DFT results

Q: What does HSE06 give for InNi5Te in P4/mmm, No. 123?
A: The second-order elastic constant C33 is 195.2 GPa, the second-order elastic constant C44 is 62.03 GPa, the Voigt-Reuss-Hill Poisson ratio ν_VRH is 0.370, the aggregate compressional wave velocity VP is 4.751 km s⁻¹, the transverse wave speed cT in a polycrystalline solid is 2.156 km s⁻¹ and the Debye temperature from elastic constants is 300.9 K.